First-principles data

Calculations on MgBe2Te3 [Cc] with HSE06 hybrid DFT yield a theoretical band gap of 2.75 eV.